Calculated properties

| formula | symmetry | system | method | substitution energy E_sub [eV] |
|---|---|---|---|---|
| PH4I | P4/nmm | Mo substituting for P, 1 in 8 | SevenNet-0+D3(BJ) (machine-learned potential) | 1.42 |